compound  symmetry  functional  remark  result
trigonal BaCa₂Sb₂  P3̄m1, No. 164  r2SCAN + SOC  -  intrinsic charge-carrier density (ni, 900 K) 3.5e+16 per cm³
Cu3TaSe2S2  Cmm2  r2SCAN + SOC  -  intrinsic charge-carrier density (ni, 900 K) 3.1e+15 per cm³
monoclinic CdCu₂GeS₃Te  Cm, No. 8  HSE06 + SOC  -  intrinsic charge-carrier density (ni, 600 K) 2.7e+14 per cm³; intrinsic charge-carrier density (ni, 900 K) 2.8e+16 per cm³
orthorhombic Cd₄Se₃Te  Pmm2, No. 25  HSE06 + SOC  -  intrinsic charge-carrier density (ni, 600 K) 1.6e+14 per cm³; intrinsic charge-carrier density (ni, 900 K) 1.4e+16 per cm³
triclinic AuCu₃S₂  P1, No. 1  r2SCAN + SOC  The undoped crystal's own electrons and holes change the coefficient by 10 μV/K or more up to 10¹⁸ per cm³ at 600 K and up to 10¹⁹ at 900 K, and the second set's often at heavier doping and lower temperature too. Those values, of which some even have their sign reversed, hang on the gap, and on giving electrons and holes the same relaxation time. r2SCAN usually makes a gap too narrow. HSE06 gives these bands a gap of 1.12 eV  intrinsic charge-carrier density (ni, 300 K) 9.7e+14 per cm³; intrinsic charge-carrier density (ni, 600 K) 3.7e+17 per cm³; intrinsic charge-carrier density (ni, 900 K) 3.8e+18 per cm³
Pb2CdUO6  P21/c  r2SCAN + SOC  -  intrinsic charge-carrier density (ni, 900 K) 4.3e+16 per cm³
tetragonal CsGa₃  I4̄m2, No. 119  HSE06 + SOC  -  intrinsic charge-carrier density (ni, 300 K) 4.9e+15 per cm³; intrinsic charge-carrier density (ni, 600 K) 1.2e+18 per cm³; intrinsic charge-carrier density (ni, 900 K) 1e+19 per cm³
rhombohedral Pt₂RbSe₃  R3̄m, No. 166  r2SCAN + SOC  The undoped crystal's own electrons and holes change the coefficient by 10 μV/K or more up to 10¹⁹ per cm³ at 900 K, and the second set's often at heavier doping and lower temperature too. Those values, of which some even have their sign reversed, hang on the gap, and on giving electrons and holes the same relaxation time. r2SCAN usually makes a gap too narrow. HSE06 gives these bands a gap of 1.53 eV  intrinsic charge-carrier density (ni, 600 K) 1.2e+16 per cm³; intrinsic charge-carrier density (ni, 900 K) 6e+17 per cm³